Simulation summary

P1 Pt3 Sr4 in Pmm2, orthorhombic was studied in HSE, where its volume per atom equals 27.1 Å³/atom.
Na1 O5 P1 Ti1 in C2/c, monoclinic was studied in HSE, where its volume per atom equals 11.2 Å³/atom.